Na2HOBr [P21/m] was studied in HLE16, where its effective mass of electrons equals 0.50 m_e.
Within HSE06 hybrid DFT, the (100) facet of tantalum cobalt boride TaCo₂B₄ [Immm] (slab thickness = 7.6 Å) is found to have a vacuum work function of 5.23 eV.
Within HSE06 hybrid DFT, VMoMnFeAl [R3m] is found to have an electronic density of states near the Fermi level (within about 0.4 eV) of 0.371 states/eV per atom.
the zirconium indium sulfide ZrIn₁₅S₁₆ [Cm] was studied in DFT (PBEsol), where its computed energy gap between occupied and unoccupied states equals 0.000 eV.